DFT results

## TiSi2 [Cmcm, orthorhombic], diffusion of interstitial Ar, Ar kick-out mechanism on the Si sublattice, rate-limiting saddle for [001] diffusion, 2 Ti and 8 Si around Ar, host Si relaxed off-site
DFT (r2SCAN) results
shortest Ar-Ti interatomic distance: 2.43 angstrom
shortest Ar-Si interatomic distance: 2.55 angstrom
off-centre distance of argon from the closest ideal silicon site (vacated): 0.92 angstrom